[RPBE] the hcp Ru(0001) / about 10 Å of melt-quenched Ti2ON / hcp Ru(0001) junction, the lowest in energy of 3 small samples, listed from the bottom up, close-packed rows parallel (remark: the same calculation in r2SCAN missed its lab check; a learned potential made the glass; the film is partly ordered): lowest unrelaxed work of separation among the cuts = 2.87 J m-2, relaxed work of separation at the weakest rigid cut = 0.97 J m-2, rigid work of adhesion of the bottom Ru/Ti2ON interface = 4.10 J m-2, rigid work of separation between the Ti2ON and the upper Ru = 3.95 J m-2
[RPBE] about 20 Å of melt-quenched TaN sandwiched between fcc Rh(111) contacts, lowest-energy of 3 small structures, listed bottom→top, close-packed directions aligned, lower and upper leads twinned (remark: the same calculation in r2SCAN missed its lab check; a learned potential made the glass): lowest unrelaxed work of separation among the cuts = 2.88 J m-2, relaxed work of separation at the weakest rigid cut = 2.68 J m-2, rigid work of adhesion of the bottom Rh/TaN interface = 4.99 J m-2, rigid work of separation between the TaN and the upper Rh = 5.01 J m-2
[DFT-PBEsol] the bcc Mo(110) / about 10 Å of melt-quenched Ta / bcc Mo(110) junction, the lowest in energy of 2 small samples, listed from the bottom up, close-packed rows parallel (remark: the same calculation in r2SCAN missed its lab check; a learned potential made the glass; the film has at least partly crystallized): lowest unrelaxed work of separation among the cuts = 5.01 J m-2, relaxed work of separation at the weakest rigid cut = 4.70 J m-2, rigid work of separation (between the lower Mo and the Ta) = 6.14 J/m², rigid work of separation (between the Ta and the upper Mo) = 6.17 J/m²
[PBEsol on rescaled r2SCAN geometries] TiO2 (titanium dioxide) (space group No. 136), cleavage along the (110) plane, rutile form, two oxygen-terminated surfaces, layer spacing at the cut 0.71 Å before cleavage (remark: not checked against measurements): unrelaxed work of separation (both surfaces combined) = 3.04 J m-2, critical stress σ_c for rigid cleavage, estimated at the r²SCAN peak-stress opening = 24.7 GPa
[DFT-PBEsol] bcc Mo(110)/melt-quenched TiN/bcc Mo(110) junction with a TiN thickness of about 10 Å, lowest-energy of 3 small samples, layers listed bottom to top, close-packed rows parallel (remark: the same calculation in r2SCAN missed its lab check; a learned potential made the glass; the film has reacted with the leads): lowest unrelaxed work of separation among the cuts = 5.06 J m-2, relaxed work of separation at the weakest rigid cut = 3.42 J m-2, rigid work of adhesion of the bottom Mo/TiN interface = 7.05 J m-2, rigid work of separation between the TiN and the upper Mo = 5.33 J m-2
[RPBE] the Al-terminated θ-CuAl2(110) / about 10 Å of melt-quenched TaN / Al-terminated θ-CuAl2(110) junction, the lowest in energy of 3 small samples, listed from the bottom up, close-packed rows parallel (remark: the same calculation in r2SCAN missed its lab check; a learned potential made the glass): lowest unrelaxed work of separation among the cuts = 2.04 J m-2, relaxed work of separation at the weakest rigid cut = 1.83 J m-2, rigid work of separation (between the lower CuAl2 and the TaN) = 2.81 J/m², rigid work of separation (between the TaN and the upper CuAl2) = 3.24 J/m²
[DFT-PBEsol] bcc Mo(110)/melt-quenched TaN/bcc Mo(110) junction with a TaN thickness of about 20 Å, lowest-energy of 3 small samples, layers listed bottom to top, close-packed rows parallel (remark: the same calculation in r2SCAN missed its lab check; a learned potential made the glass): lowest unrelaxed work of separation among the cuts = 4.40 J m-2, relaxed work of separation at the weakest rigid cut = 3.33 J m-2, rigid work of adhesion of the bottom Mo/TaN interface = 5.51 J m-2, rigid work of separation between the TaN and the upper Mo = 6.20 J m-2
[RPBE] CsCl-type RuAl(110) / about 10 Å of melt-quenched W2C / CsCl-type RuAl(110) junction, lowest-energy of 3 small samples, layers listed bottom to top, close-packed rows parallel (remark: the same calculation in r2SCAN missed its lab check; a learned potential made the glass): lowest unrelaxed work of separation among the cuts = 3.84 J m-2, relaxed work of separation at the weakest rigid cut = 3.67 J m-2, rigid work of separation (between the lower RuAl and the W2C) = 4.80 J/m², rigid work of separation (between the W2C and the upper RuAl) = 4.61 J/m²
[DFT-r2SCAN] bcc Mo(110)/melt-quenched MoO2/bcc Mo(110) junction with a MoO2 thickness of about 14 Å, lowest-energy of 3 small samples, layers listed bottom to top, close-packed rows parallel (remark: this method missed its lab check; a learned potential made the glass): lowest unrelaxed work of separation among the cuts = 2.73 J m-2, relaxed work of separation at the weakest rigid cut = 1.34 J m-2, rigid work of adhesion of the bottom Mo/MoO2 interface = 10.99 J m-2, rigid work of separation between the MoO2 and the upper Mo = 6.97 J m-2
[RPBE] the hcp Ru(0001) / about 5 Å of melt-quenched TaN / hcp Ru(0001) junction, the lowest in energy of 3 small samples, listed from the bottom up, close-packed rows parallel (remark: the same calculation in r2SCAN missed its lab check; a learned potential made the glass): lowest unrelaxed work of separation among the cuts = 3.39 J m-2, relaxed work of separation at the weakest rigid cut = 0.97 J m-2, rigid work of adhesion of the bottom Ru/TaN interface = 4.44 J m-2, rigid work of separation between the TaN and the upper Ru = 4.16 J m-2
[DFT-r2SCAN] bcc Mo(110)/melt-quenched Ti2ON/bcc Mo(110) junction with a Ti2ON thickness of about 10 Å, lowest-energy of 3 small samples, layers listed bottom to top, close-packed rows parallel (remark: this method missed its lab check; a learned potential made the glass): lowest unrelaxed work of separation among the cuts = 4.35 J m-2, relaxed work of separation at the weakest rigid cut = 3.74 J m-2, rigid work of adhesion of the bottom Mo/Ti2ON interface = 4.52 J m-2, rigid work of separation between the Ti2ON and the upper Mo = 4.35 J m-2
[DFT-r2SCAN] MnP-type NiSi(010) / about 10 Å of melt-quenched TiN / MnP-type NiSi(010) junction, 3 small samples averaged, order bottom to top, close-packed directions aligned (remark: this method missed its lab check; a learned potential made the glass): lowest unrelaxed work of separation among the cuts = 3.13 J m-2, relaxed work of separation at the weakest rigid cut = 2.41 J m-2
[DFT-r2SCAN] Al2O3 (alumina) (space group No. 167), cleavage along the (10-10) plane, corundum-type, cut across the 1.15 Å interlayer gap, O/O terminations (remark: not checked against measurements): unrelaxed work of separation (both surfaces combined) = 7.76 J m-2, σ_max of the rigid traction–separation curve = 56.2 GPa, opening δ at σ_max = 0.52 Å, unrelaxed work of separation per bond broken = 1.87 eV
[DFT-r2SCAN] C54 TiSi2(001) / about 10 Å of melt-quenched TaN / C54 TiSi2(001) junction, the lowest in energy of 3 small samples, listed from the bottom up, close-packed rows parallel, with a the shortest axis and c the longest (remark: this method missed its lab check; a learned potential made the glass; it has moments that may be an artifact): lowest unrelaxed work of separation among the cuts = 3.71 J m-2, rigid work of separation (between the lower TiSi2 and the TaN) = 4.25 J/m², rigid work of separation (between the TaN and the upper TiSi2) = 4.20 J/m²
[DFT-r2SCAN] C11b MoSi2(110) / about 10 Å of melt-quenched TiN / C11b MoSi2(110) junction, 3 small samples averaged, order bottom to top, close-packed directions aligned (remark: this method missed its lab check; a learned potential made the glass): lowest unrelaxed work of separation among the cuts = 3.01 J m-2, relaxed work of separation at the weakest rigid cut = 1.85 J m-2
[r2SCAN+rVV10 on r2SCAN geometries] Si3N4 (silicon nitride) (space group No. 176), cleavage along the (11-20) plane, β-Si3N4 prototype, two N-terminated fracture surfaces made by partitioning the atoms of a single plane between them (remark: not checked against measurements; this cut was chosen for its relaxed work, and a flat one may break fewer bonds): unrelaxed work of separation (both surfaces combined) = 8.17 J m-2, critical stress σ_c for rigid cleavage, estimated at the r²SCAN peak-stress opening = 60.8 GPa